First-principles data

Ca2Cu2Ga(100) [C2/c] (13.7-Å-thick slab) was studied in r²SCAN, where its WF equals 2.53 eV.
Within PBEsol+DMFT, the Rb_Ba defect in BaAgCrTe3 [P2_1/m] (1-in-4 replacement) is found to have a highest long-lived on-site d-electron moment in the paramagnetic (PM) phase of 3.508 μ_B and an instantaneous d-shell moment (maximum over sites) of 3.696 μ_B.
Within HSE06, FrPbCO3F(11-20) [P-6m2] (13.5-Å-thick slab) is found to have an E_vac − E_VBM of 6.23 eV.
CsNaPo [P4/nmm] was studied in PET-MAD-S 1.6 (machine-learned potential) (remark: without LO-TO splitting), where its top zone-centre optical mode equals 166 1/cm.
ZrIrAlGa [Cmc2_1] was studied in BLYP (remark: doubtful: it includes the strain energy of another functional's geometry), where its heat of formation equals -0.72 eV per atom.
In substituting for Al in L12 TiAl3 [Pm-3m] (1 in 24) was studied in PET-MAD-S 1.6 (machine-learned potential), where its energy of substitution equals 0.76 eV.
Within HSE06, a neutral Pt-on-Al antisite (site 1 of 5) in Pt3Cu2Al10 [C2/m] (45-atom cell) is found to have a DOS near EF (about ±0.4 eV) of 0.317 states/eV per atom.
Pb4SnS5(110) [I4/m] (6.6-Å-thick slab) was studied in HSE06, where its calculated smallest direct gap equals 1.472 eV.
Ta3TiSi4 [Cmc21] was studied in v2-sregTM, where its DOS near EF (about ±0.4 eV) equals 0.507 states/eV per atom.
Within PBEsol, Fe12ZnInGe2 [I4/mmm] is found to have a heat of formation of -0.02 eV per atom.
A neutral Se vacancy (next to 4 Zn) in MgZn4Se5 [I-4] (30-atom cell) was studied in LDA, where its calculated widest band gap in the vicinity of the Fermi level equals 1.497 eV and its calculated HOMO-LUMO gap equals 1.497 eV.
Within r²SCAN+rVV10, the Ir_Ge defect in germanium disulfide [I-42d] (1-in-10 replacement) is found to have a net spin magnetization integrated over the cell of 1 μ_B and a maximum local spin moment of 0.403 μ_B.
The Vac_O (q = 0) defect (site 6 of 8) in CdSn6ZnO8 [Pm] (calculated in a cell of 32 atoms) was studied in HSE06+D3(BJ), where its DOS near EF (about ±0.4 eV) equals 0.087 states/eV per atom.
A neutral C interstitial in Ti4ZnN2 [Cmcm] (42-atom cell, from the pure elements) was studied in HSE06 (remark: doubtful: it includes the strain energy of another functional's geometry), where its E_form equals 1.19 eV.
Within r²SCAN+SOC, the (10-10) surface of Y3PTe2 [P-3m1] (3.6 Å film) is found to have a WF of 4.06 eV.
Within PET-MAD-S 1.6 (machine-learned potential), Ti2ZnAl3 [Cmmm] is found to have a min. optical phonon freq. at Γ (imag. as negative) of 160.4 1/cm.
Within LDA, the (110) surface of MoRu3Al2 [P4/mmm] (4.2 Å film) is found to have a calculated band gap of 0.00 eV.
A nanosheet of As2S2Se [P2_1/c] (2 layers thick) was studied in rVV10, where its energy of cleavage equals 0.42 J/m2.
A (110) surface slab of Cu4Al (thickness ≈ 12 Å, indexed as {210} in the underlying cubic cell, Ni substituted for the outermost Cu) was studied in PBEsol, where its average distance from each atom to its closest neighbor equals 2.454 Å, its out-of-plane distance between the outermost atoms equals 10.84 Å and its nearest-neighbour distance from a substitution site to the rest of the slab equals 2.359 Å.
The (311) surface of PtCu3 [Pm-3m] (6.6 Å film) was studied in vdW-DF3-opt2 (remark: doubtful: it includes the strain energy of another functional's geometry), where its surface energy equals 2.05 J/m2.
A sheet of In2Ga2S3Se [Cm] (1 layer) was studied in PET-MAD-S 1.6+D3(BJ) (machine-learned potential), where its heat of formation equals -0.69 eV per atom.
Within PBEsol, the Vac_Ni (q = 0) defect (next to 4 Cu and 8 Ni) in Ni3Cu [Cmmm] (calculated in a cell of 32 atoms) is found to have a DOS near EF (about ±0.4 eV) of 1.476 states/eV per atom, a spin polarization near the Fermi level of -45.55 %, a net spin magnetization integrated over the cell of 10.94 μ_B and a maximum local spin moment of 0.564 μ_B.
Within r²SCAN, MnFe2C [P2_1/c] (remark: doubtful: it includes the strain energy of another functional's geometry) is found to have a heat of formation of 0.25 eV per atom.
A neutral Cu interstitial in Cu3TeS3F [R3m] (32-atom cell, from the pure elements) was studied in MACE-MPA-0 (machine-learned potential), where its E_form equals 0.63 eV.